rev-vdW-DF2 gives Mo2S3Te (Pmn21) an a-axis length of 3.252 Å, a b-axis lattice constant of 13.14 Å, a c-axis length of 5.593 Å, a volumetric mass density of 5.774 g/cm3 and an average nearest-neighbour interatomic distance of 2.461 Å.
r2SCAN predicts that LuTaO<sub>4</sub> (P-4m2, No. 115) (remark: doubtful: it includes the strain energy of another functional's geometry) has an E<sub>f</sub> of -3.44 eV per atom.
SevenNet-0 (machine-learned potential) predicts that ordered SrHf<sub>0.5</sub>Zr<sub>0.5</sub>O<sub>3</sub> (Amm2, No. 38) has a mean atomic volume of 14.5 Å^3/atom.
PBE predicts that half-Heusler YNiBi has a polycrystalline Poisson's ratio ν (Hill average) of 0.249, a longitudinal wave velocity of the polycrystalline aggregate of 4.103 km/s, a v<sub>t</sub> (polycrystal) of 2.373 km/s and a Debye temperature from elastic constants of 275.6 K.
LDA predicts that ZrSi (Fm-3m, No. 225) has a longitudinal wave velocity of the polycrystalline aggregate of 6.106 km/s, a v<sub>t</sub> (polycrystal) of 3.161 km/s and a Debye temperature from elastic constants of 397.5 K.
r²SCAN+D4 predicts that ordered AuGaS<sub>0.25</sub>Se<sub>1.75</sub> (P3m1, No. 156) (remark: doubtful: it includes the strain energy of another functional's geometry) has an E<sub>f</sub> of -0.16 eV per atom.
LDA predicts that ordered Sc<sub>1.5</sub>In<sub>0.5</sub>BN<sub>3</sub> (C2, No. 5) has a conduction-band effective mass of 0.43 m₀.
LDA gives CdMnTe<sub>2</sub> (R3m, No. 160) (remark: not the ground state) an E<sub>f</sub> of -0.12 eV per atom.